DFT results

Q: What does PBE give for wurtzite CdTe [P63mc] (uniaxial strain ε = +0.5% along [1-100])?
A: The energy relative to the unstrained cell is 0.108 meV/atom and the uniaxial stress, positive in tension is 0.190 GPa.

Q: What does Tersoff (force field) give for ordered Si0.5Ge0.5 [Cm] (+1.6% equibiaxial strain in (001))?
A: The energy relative to the unstrained cell is 6.637 meV/atom and the mean in-plane stress, positive in tension is 3.047 GPa.

Q: What does PBEsol give for HfWTi2O8 [Cmmm] (-3% uniaxial strain along [100], other dimensions held) (remark: doubtful)?
A: The energy relative to the unstrained cell is 16.86 meV/atom and the uniaxial stress, positive in tension is -16.94 GPa.

Q: What does PET-OMAD-S (machine-learned potential) give for PdPtW [Imm2] (-1.2% equibiaxial strain in (001))?
A: The energy relative to the unstrained cell is 7.540 meV/atom and the mean in-plane stress, positive in tension is -6.806 GPa.

Q: What does PBEsol give for TiCdN2 [R-3m] (+1.6% equibiaxial strain in (0001), other strain components zero)?
A: The energy relative to the unstrained cell is 8.601 meV/atom and the mean in-plane stress, positive in tension is 7.633 GPa.

Task: estimate the MACE-MPA-0 (machine-learned potential) result for SnHfSi2O8 [I-4m2] (-3.6% equibiaxial strain in (001)).
Answer: energy relative to the unstrained cell 34.58 meV/atom and mean in-plane stress, positive in tension -15.16 GPa

Q: What does EAM (force field) give for mu-Co7Ta6 ([11-20]–[1-100] shear strain: +2.25%)?
A: The energy relative to the unstrained cell is 1.296 meV/atom and the shear stress is 1.328 GPa.

Task: estimate the PBE+D3(BJ) result for ordered Ta0.5Nb0.5S0.5Se1.5 [P3m1] (+1.5% equibiaxial strain in (0001)).
Answer: energy relative to the unstrained cell 5.723 meV/atom and mean in-plane stress, positive in tension 3.150 GPa

Task: estimate the PBEsol result for ordered In0.25Ga0.5Al0.25Sb [R3m] (-3% uniaxial deformation along [11-20], cell otherwise fixed).
Answer: energy relative to the unstrained cell 8.049 meV/atom and uniaxial stress, positive in tension -2.868 GPa

Q: What does PET-OMat-S (machine-learned potential) give for ordered Mg0.5Hg0.5Se [R3m] (+1% equibiaxial strain in (10-10))?
A: The energy relative to the unstrained cell is 1.140 meV/atom and the mean in-plane stress, positive in tension is 0.627 GPa.

Q: What does PBE+D3(BJ) give for Sb2STe2 [R3m] (+1% equibiaxial strain in (0001), other strain components zero)?
A: The energy relative to the unstrained cell is 1.893 meV/atom and the mean in-plane stress, positive in tension is 1.071 GPa.

Q: What does EAM (force field) give for hcp Fe [P63/mmc] (-1.5% uniaxial strain along [11-20])?
A: The energy relative to the unstrained cell is 0.178 meV/atom and the uniaxial stress, positive in tension is -0.334 GPa.